Calculated properties

1. ZrSiC2 [P63mc]: GGA-PBE electron band mass 0.47 mₑ